Compound  Symmetry  System  Method  Remark  Result
amorphous Si3N4 with 4.3 NH2 and 4.3 NH per nm²  -  etch step (*N)2(*NH)Si(NH2) + HF(g) → (*N)2SiF(NH2)···*NH2 (HF adding across the Si-N back bond (to *NH)), at the Si that starts bonded to N at 1.71, N at 1.71, N at 1.81 and N at 1.85 Å, 1.16 nm² cell  rev-vdW-DF2//r2SCAN+rVV10  not checked against measurements; its edge-sharing tetrahedra may be unusually reactive; one patch of a glass that a learned potential made; one site of one small amorphous model; other bonds change too; the surface is metastable, as it has a lower form  reaction energy from separated reactants to product -2.64 eV
clean (110) surface of NiAl  -  surface Al atom (bonded to 6 Ni and 2 Al, and to N of the adsorbate; 0.2 Å above the adsorbate-free surface's top heavy atom; one of 2 alike) beside intact adsorbed SiH(NMe2)3, coverage 1.08 per nm²  PBEsol ΔSCF on r2SCAN+rVV10 geometries  its lab check passed, but had no case like this; its calibration, in a metal, may not carry over; at best metastable, as a reacted form is lower  BE(Al 2p3/2) relative to the Fermi edge with single-line experimental calibration 72.72 eV
reaction Rh(CH2CCH2)* → Rh* + CH2CCH2* on Si-terminated MnP-type RhSi(011) (axes b < a < c)  -  -  harmonic transition-state theory on rev-vdW-DF2  this method missed its lab check on barriers; a much lower path may exist  base-10 logarithm of the forward reaction rate constant in s⁻¹ at 200 °C 0.6; base-10 logarithm of the forward reaction rate constant in s⁻¹ at 300 °C 2.9; base-10 logarithm of the forward reaction rate constant in s⁻¹ at 400 °C 4.5; log10 of the site-normalized backward rate constant in s⁻¹ at unit coverages, 300 °C 7.4
Mg-doped monoclinic ZrO2 (P21/c) with Mg on 3.12% of cation sites and charge-compensating vacancies on 1.56% of O sites  -  stress-free, one quasi-random Zr31MgO63 cell  r2SCAN+rVV10  not checked against measurements  min(a_pc, b_pc, c_pc) 5.140 Å; intermediate axis length of the pseudocubic unit cell 5.209 Å; longest cell edge in the pseudocubic setting 5.305 Å
α-gallium nitride  -  defect pair of P on the N site and a N vacancy, charge -1, atom: Ga with 2 N at 1.99 Å, 1 P at 2.29 Å and 1 Ga at 2.49 Å, 1.7 Å from the defect  DFT-r2SCAN  -  ground-state partial charge on gallium from Bader analysis 0.91 e; shift in the QTAIM atomic charge of Ga from its value in the defect-free crystal -0.70 e
amorphous SiO2 with 4.1 OH per 100 Å² of surface  -  reaction Mo(CO)6 → Mo(CO)5* + CO at a full inhibitor layer of methanesulfonic acid (bound by MeSO3H + OH* → CH3SO3* + H2O; 3.4 per nm²), less one molecule per cell,, 1.45 nm² cell  rev-vdW-DF2//r2SCAN+rVV10  not checked against measurements; one patch of a glass that a learned potential made; the slab has a lower form  apparent barrier (transition state vs. separated reactants) 0.73 eV; reaction barrier from the adsorbed state 1.52 eV; change in transition-state energy due to the inhibitor (inhibited − uninhibited, most favorable site on each) 0.21 eV; E(adsorbed products) − E(separated reactants) 0.70 eV; reaction energy from the separated reactants to the separated products 0.91 eV
bare Ru(0001)  -  reaction [C5H6O2]H* + Hf(OtBu)4 → [C5H6O2]Hf(OtBu)3* + tBuOH (Hf(OtBu)4 = tetrakis(tert-butoxo)hafnium) at a full inhibitor layer of acetylacetone (enol) (bound by Hacac → C5H7O2* + ½ H2; 2.5 per nm²), 1.57 nm² cell, gas at 10 Pa  transition-state theory on rev-vdW-DF2//r2SCAN+rVV10  not checked against measurements; with estimated vibrations  Arrhenius activation energy of the reaction from the adsorbed state at 250 °C 0.89 eV; log10 of the rate constant from the adsorbed state in s⁻¹ at 250 °C 3.2; common logarithm of the rate coefficient for the reverse process (per second) at 250 °C 8.2; −k_B d ln k_des/d(1/T) of the gaseous product at 250 °C 0.91 eV; base-10 logarithm of the product desorption rate constant in s⁻¹ at 250 °C 5.6; log10 γ (γ = reaction probability per collision) at 250 °C -11.8
O2 adsorbed on bare monoclinic HfO2(001)  -  coverage 0.95 per nm², intact  r2SCAN+rVV10  not checked against measurements; the surface is metastable, as it has a lower form  adsorption energy E_ads (negative = exothermic) -0.32 eV
complexation equilibrium [TiF5(H2O)]⁻(aq) + F⁻(aq) ⇌ [TiF6]²⁻(aq) + H2O  -  -  PBE0-D3(BJ)/SMD//B3LYP-D4 with no outer waters  the same calculation in ωB97M-V/SMD missed its lab check; the method's mean absolute error on like measurements is 8.8 log units  log₁₀ K_bind (25 °C) 14.9
bond scission of adsorbed Al(CH3)2Br that gives Al(CH3)2* and Br* on molybdenum (111)  -  -  harmonic transition-state theory on RPBE//rev-vdW-DF2  -  base-10 logarithm of the forward reaction rate constant in s⁻¹ at 200 °C 10.8; base-10 logarithm of the forward reaction rate constant in s⁻¹ at 300 °C 11.1; base-10 logarithm of the forward reaction rate constant in s⁻¹ at 400 °C 11.2; log10 of the site-normalized backward rate constant in s⁻¹ at unit coverages, 300 °C 8.7; common logarithm of the reaction probability per molecule striking the surface from the gas at 300 °C 0.0
antipolar Pbca-Hf0.5Zr0.5O2 with 6.25% of the host cations replaced by titanium  -  clamped to the polar phase's (001) plane at -1% biaxial strain, in its own lowest orientation, one quasi-random Hf15Zr15Ti2O64 cell  DFT-PBEsol  not checked against measurements  min(a_pc, b_pc, c_pc) 4.964 Å; intermediate axis length of the pseudocubic unit cell 5.064 Å; longest cell edge in the pseudocubic setting 5.181 Å
InGaZnO4 (amorphous, low density, 5.24 g/cm³)  -  O atom (bonded to 1 In, 1 Ga and 1 Zn at 1.87 to 2.07 Å), defect-free, quenched sample 1  r2SCAN with semicore states  such values missed their lab check; a learned potential made the glass; the sign means little, as η is near 1  ¹⁷O quadrupolar coupling constant C_Q -4.39 MHz
aqueous conversion of [Mn(C3H4N2)(OH)(H2O)4]⁺ (distorted octahedral, sextet, ligand bound by 1 ring N, protonated at ring N) to [Mn(C3H4N2)(OH)(H2O)3]⁺ (trigonal bipyramidal, sextet, ligand bound by 1 ring N, protonated at ring N)  -  balanced by liquid water; ligand, in any protonation state: imidazole  ωB97M-V/SMD//B3LYP-D4 with no outer waters  not checked against measurements  Gibbs energy change under standard-state conditions at 25 °C -7.3 kJ/mol
polar orthorhombic Hf0.5Zr0.5O2 (space group Pca2_1) with 3.12% of the cations replaced by Sc and 3.12% by P  -  stress-free, one quasi-random Hf15Zr15ScPO64 cell  DFT-r2SCAN  not checked against measurements  isotropic aggregate bulk modulus, (K_V + K_R)/2 196 GPa; shear modulus (Voigt–Reuss–Hill average) 99 GPa
amorphous TiO2 with 4.1 OH per 100 Å² of surface  -  reaction O-H* + Ru(EtCp)2 → O-Ru(EtCp)* + EtCpH (Ru(EtCp)2 = bis(ethylcyclopentadienyl)ruthenium) at a full inhibitor layer of acetylacetone (enol) (bound by Hacac + OH* → C5H7O2* + H2O; 2.0 per nm²), 1.46 nm² cell, gas at 10 Pa  transition-state theory on optB88-vdW//r2SCAN+rVV10  not checked against measurements; from a constrained structure, not a true saddle; one patch of a glass that a learned potential made; with estimated vibrations  Arrhenius activation energy of the reaction from the adsorbed state at 250 °C 2.82 eV; log10 of the rate constant from the adsorbed state in s⁻¹ at 250 °C -14.4; common logarithm of the rate coefficient for the reverse process (per second) at 250 °C 3.0; log10 γ (γ = reaction probability per collision) at 250 °C -20.0
Mo2C (dimolybdenum carbide)  Pbcn  Cu on the Mo site  DFT-r2SCAN  -  q_Bader(Cu) 0.32 e; magnetic moment on the Cu atom 0.0 μ_B; Ω_rel -2.1 Å³; closest Cu-C contact 2.08 Å
bare W(110) surface  -  N atom (in C8H22MoN4; bonded to 2 C and Mo, and to W of the surface; N-C 1.45 to 1.47 Å, N-Mo 2.20 Å, N-surface W 2.12 Å) of reacted Mo(NMe2)4 (split into C8H22MoN4 (on W) and 2 × H (on W)), coverage 0.88 per nm²  r2SCAN ΔSCF on r2SCAN+rVV10 geometries  not checked against measurements; other products may be lower  core-level N 1s binding-energy shift (relative to N bonded to 2 C and Mo in gaseous Mo(NMe2)4, after adding the adsorbate-free surface's work function) 0.48 eV; initial-state part of the N 1s shift (relative to N bonded to 2 C and Mo in gaseous Mo(NMe2)4, after adding the adsorbate-free surface's work function) 2.79 eV; final-state (screening) part of the N 1s shift (relative to N bonded to 2 C and Mo in gaseous Mo(NMe2)4, after adding the adsorbate-free surface's work function) -2.31 eV
bare Si(100) in the p(2×2) buckled-dimer reconstruction  -  C atom (bonded to 3 H and C) of intact adsorbed Pt(MeCp)Me3, coverage 0.85 per nm²  HSE06 ΔSCF on r2SCAN+rVV10 geometries  not checked against measurements; partly dissociated, with a bond stretched by over 18%; at best metastable, as a reacted form is lower  core-level C 1s binding-energy shift (relative to C bonded to 3 H and C in gaseous Pt(MeCp)Me3) -0.68 eV
sp²-bonded amorphous BN  -  reaction B-N + NH3 → B-NH2 + H-N of one molecule with one B-N bond, at one 1.47 Å bond picked as typical, with the attacked B bonded to 3 N, and the leaving N to 3 B at angles of 110° and 122° to the bond  transition-state theory on r2SCAN+rVV10  not checked against measurements; the glass is a bond-switching model; other bonds change too; includes the molecule's move from another atom, where it may react more easily; the attacked bond doesn't fully break; no tunnelling or back reaction  common logarithm of the preexponential factor A in s⁻¹ (T = 25 °C, zero-point contribution included) 15.7; log10 rate coefficient (s⁻¹, molecule already at the bond, 400 °C) -2.7; common logarithm of the preexponential factor A in s⁻¹ (T = 400 °C, zero-point contribution included) 14.2; log10 rate coefficient (s⁻¹, molecule already at the bond, 900 °C) 4.1; common logarithm of the preexponential factor A in s⁻¹ (T = 900 °C, zero-point contribution included) 13.7
amorphous In-Zn oxide (In:Zn = 1:3)  -  Zn atom (neighbours O at 1.90, 1.95, 2.03 and 2.14 Å; H at 2.02 Å; nearest metal Zn at 2.83 Å; 2.02 Å from the defect) at interstitial H (charge 0; as H on metal; nearest metals Zn at 1.7 Å, Zn at 2.0 Å, Zn at 2.0 Å, Zn at 2.7 Å and Zn at 3.1 Å)  LAK on r2SCAN geometries  a learned potential made the glass; the structure isn't a minimum in HSE06; this form is never the stable one in HSE06  s contribution to the local spin moment in the PAW sphere -0.005 electrons; n_p↑ − n_p↓ within the atomic PAW sphere -0.006 electrons; d spin density integrated over the atom's PAW sphere 0.019 electrons
amorphous In-Ga-O with In:Ga = 3:1  -  O atom (bonded to 3 In; 2.65 Å from the defect) at an O vacancy (charge +2; the missing O was bonded to 3 In and 1 Ga; nearest metals Ga at 1.9 Å, In at 2.3 Å, In at 2.5 Å, In at 2.5 Å and In at 3.4 Å)  DFT-r2SCAN  such values missed their lab check; a learned potential made the glass; includes a lasting rearrangement of the glass  ¹⁷O quadrupolar coupling constant C_Q 5.04 MHz; quadrupolar asymmetry parameter η_Q 0.47
clean Si-Co-Si trilayer-terminated CoSi2(111)  -  Al atom (in C2H5Al; bonded to C, and to 3 Si and 3 Co of the surface) of reacted AlEt3 (split into C2H5Al (on Co and Si) and 2 × C2H5 (on Si)), coverage 0.91 per nm²  r2SCAN ΔSCF on r2SCAN+rVV10 geometries  not checked against measurements; other products may be lower  core-level Al 2p3/2 binding-energy shift (relative to Al bonded to 3 C in gaseous AlEt3, after adding the adsorbate-free surface's work function) -1.11 eV; initial-state part of the Al 2p3/2 shift (relative to Al bonded to 3 C in gaseous AlEt3, after adding the adsorbate-free surface's work function) 1.91 eV; final-state (screening) part of the Al 2p3/2 shift (relative to Al bonded to 3 C in gaseous AlEt3, after adding the adsorbate-free surface's work function) -3.02 eV
PF3 adlayer on the Mo/Si-terminated (110) surface of tetragonal MoSi2  -  1.25 nm² cell  rev-vdW-DF2  -  work function at a coverage of 0.8 per nm² 4.80 eV; mean net charge per adsorbate from Bader analysis, coverage 0.8 per nm² -0.25 e; work function at a coverage of 1.6 per nm² 5.06 eV; mean net charge per adsorbate from Bader analysis, coverage 1.6 per nm² -0.23 e; work function at a coverage of 2.4 per nm² 5.26 eV; mean net charge per adsorbate from Bader analysis, coverage 2.4 per nm² -0.21 e
amorphous 3:2:1 indium-gallium-zinc oxide  -  In atom (bonded to 6 O at 2.03 to 2.61 Å), defect-free, quenched sample 1  DFT-r2SCAN  such values missed their lab check, which had only other elements; a learned potential made the glass  C_Q(¹¹⁵In) -349 MHz; quadrupolar asymmetry parameter η_Q 0.38
single Mn atom on freestanding pristine monolayer 1T-TiS2  -  at the transition state for passing through  r2SCAN+rVV10  -  ΔE_def(sheet) 3.13 eV
CuAl2 (copper dialuminide)  I4/mcm  B interstitial  DFT-PBEsol  not checked against measurements  formation energy relative to the most stable B site in the extreme Cu-rich limit, where a native defect has zero formation energy 0.00 eV; formation energy relative to the most stable B site in the extreme Al-rich limit, where a native defect has zero formation energy 0.28 eV; formation energy relative to the most stable B site, at the midpoint of the chemical potential range 0.00 eV
amorphous Al2O3 with 7.2 OH per 100 Å² of surface  -  reaction [C2H5O]* + Ru(EtCp)2 → EtCp* + [C2H5O]Ru(EtCp) (Ru(EtCp)2 = bis(ethylcyclopentadienyl)ruthenium) at a full inhibitor layer of ethanol (bound by EtOH + OH* → C2H5O* + H2O; 5.4 per nm²), 1.11 nm² cell, gas at 10 Pa  transition-state theory on ωB97M-V//r2SCAN+rVV10  not checked against measurements; from a constrained structure, not a true saddle; one patch of a glass that a learned potential made; the final products' energy is unknown; the slab has a lower form; with estimated vibrations  log₁₀ of the net reaction rate per surface site (s⁻¹) at 150 °C, side reactions ignored -51.7; log₁₀ of the net reaction rate per surface site (s⁻¹) at 250 °C, side reactions ignored -42.3; log₁₀ of the net reaction rate per surface site (s⁻¹) at 350 °C, side reactions ignored -35.9
amorphous Ga-Zn oxide (Ga:Zn = 1:5)  -  O atom (bonded to 4 Zn; 2.81 Å from the defect) at an O vacancy holding one H (charge +1; as H on metal; the missing O was bonded to 4 Zn; nearest metals Zn at 1.7 Å, Zn at 2.1 Å, Zn at 2.7 Å, Zn at 2.7 Å and Ga at 3.2 Å)  LAK on r2SCAN geometries  such values missed their lab check; a learned potential made the glass  ¹⁷O quadrupolar coupling constant C_Q 4.55 MHz
IrO2 (iridium oxide)  P42/mnm  Ru diffusion by exchange with a vacancy, on Ir's site, paired with a vacancy of Ir  PBEsol on r2SCAN geometries  the same calculation in r2SCAN missed its lab check; a lower path may be missing  activation energy of diffusion at a fixed vacancy concentration 4.47 eV
the aqueous equilibrium [VOF3(H2O)2] ⇌ [VOF3(OH)(H2O)]⁻ + H⁺  -  -  PBE0-D3(BJ)/SMD//B3LYP-D4 with 12 explicit outer waters  the same calculation in ωB97M-V/SMD missed its lab check; the method's mean absolute error on like measurements is 2.2 log units  ionisation constant pKa at 25 °C 1.6
Ba5Al5Sn  P-6m2  r2SCAN structure  PBEsol + Boltzmann transport with a constant relaxation time  the same calculation in r2SCAN missed its lab check on Hall coefficients for a constant mean free path  ordinary low-field Hall coefficient R_H for B ∥ a at 295 K (negative for electrons) 11.4 ×10⁻¹⁰ m³/C; low-field ordinary R_H (295 K, H ∥ c) -12.2 ×10⁻¹⁰ m³/C; direction-averaged initial slope dρ_H/dB of the ordinary Hall resistivity at 295 K (negative if electron-like) 3.52 ×10⁻¹⁰ m³/C
single Ru adatom at a type-A step edge (square microfacet) of Pt(111)  -  -  DFT-PBEsol  the adatom is metastable, as it's lower once it enters or rearranges the surface  closest Pt contact distance at the base of the step 2.51 Å; q_B at the foot of the step 0.45 e; Hirshfeld local magnetic moment magnitude at the bottom of the step 1.80 μ_B